Simulation summary

monoclinic YPmTl2Se4 (P2/m, no. 10); HSE06 (remark: 4f levels left out); theoretical band gap: 1.65 eV
orthorhombic C8H8N2 (P2_12_12_1, no. 19); HSE06; theoretical band gap: 3.85 eV